| Compound | Space group | System | Method | Remark | Result | expt. |
|---|---|---|---|---|---|---|
| monoclinic H4FeMnO4 | P2/m | - | r2SCAN+rVV10 | not the ground state | max. atomic spin moment m_s 4.275 μB | - |
| NiSi2 | Fm-3m | - | PBE | - | E_f -0.3 eV per atom | formation enthalpy -20.7 kcal/mol (CaF2 type) |
| 211 MAX phase AlTi2C | - | under 12 GPa pressure | r²SCAN | - | atomic volume 13 Å³/atom | - |
| rocksalt strontium telluride | Fm-3m | ε_biax = -0.8% in the (001) plane | r²SCAN | - | atomic volume 37 Å³/atom | - |